| Compound | Space group | Case | expt. | Functional | Result |
|---|---|---|---|---|---|
| CaAuAl | Pnma | - | - | r2SCAN | u_rms(Ca) along a at 298 K 0.099 Å; RMS atomic displacement (Ca, b axis, 298 K) 0.096 Å; u_rms of Ca along c at 298 K 0.102 Å; u_rms(Au) along a at 298 K 0.094 Å; RMS atomic displacement (Au, b axis, 298 K) 0.088 Å; u_rms of Au along c at 298 K 0.102 Å |
| SnSr₂ | Pnma, no. 62 | - | - | r2SCAN | average electronic dielectric constant 13.38 |
| AlPS₄ | I222, no. 23 | electrons as charge carriers | - | r2SCAN + SOC | thermoelectric power at 900 K and a carrier density of 1e+18 cm⁻³ -664 uV/K; thermoelectric power at 900 K and a carrier density of 1e+19 cm⁻³ -466 uV/K; thermoelectric power at 900 K and a carrier density of 1e+20 cm⁻³ -272 uV/K; thermoelectric power at 900 K and a carrier density of 1e+21 cm⁻³ -113 uV/K |
| BiAgBa₂ | Fm-3m, no. 225 | - | - | r2SCAN+rVV10 | vibrational free energy at 50 K 9 meV per atom; vibrational free energy at 100 K -3 meV per atom; vibrational free energy at 200 K -44 meV per atom; vibrational free energy at 298 K -96 meV per atom; vibrational free energy at 600 K -303 meV per atom; vibrational free energy at 1000 K -637 meV per atom |
| D022 TiAl3 | I4/mmm | - | linear thermal expansion coefficient 13.5 10⁻⁶/K, linear thermal expansion coefficient 14 10⁻⁶/K | r2SCAN | coefficient of thermal expansion (CTE) in the a direction at room temperature 9.9 ppm/°C; b-axis CTE at room temperature 9.9 ppm/°C; coefficient of thermal expansion (CTE) in the c direction at room temperature 11.1 ppm/°C |
| Na2Te2O7 | Imma | - | - | r2SCAN | single-axis rms displacement u_rms (Na, 0 K) 0.070 Å; single-axis rms displacement u_rms (Te, 0 K) 0.028 Å; single-axis rms displacement u_rms (O, 0 K) 0.058 Å |
| SnZrSrBaO₆ | F-43m, no. 216 | electrons as charge carriers | - | r2SCAN + SOC | maximum PF/τ at room temperature with a Seebeck coefficient of at least 100 μV/K in magnitude 15 ×10¹⁰ W/(m K² s) |
| Co₃Fe₂Ge | P-3m1, no. 164 | - | - | r2SCAN | u_rms of Fe along c at 298 K 0.061 Å; root-mean-square displacement of iron perpendicular to the c axis at 298 K 0.060 Å; u_rms of Co along c at 298 K 0.062 Å; root-mean-square displacement of cobalt perpendicular to the c axis at 298 K 0.061 Å; u_rms of Ge along c at 298 K 0.064 Å; root-mean-square displacement of germanium perpendicular to the c axis at 298 K 0.063 Å |